Formula & System & Theory & Remark & Core-level Hf 4f7/2 binding-energy shift (relative to the substrate's own line) [eV] \\
\hline
fluorinated monoclinic HfO$_2$($\bar{1}$11) surface (18.3 F/nm²) & surface Hf atom (bonded to 4 F and 4 O; 2.3 Å below the adsorbate-free surface's top heavy atom; one of 4 alike) beside intact adsorbed NMe3, adsorbate coverage of 0.76 per nm² & PBEsol ΔSCF on r²SCAN+rVV10 geometries & its lab check passed, but had no case like this; the surface is metastable, as it has a lower form; a bond of the surface opens; less sure for a transition metal in a compound & 0.94 \\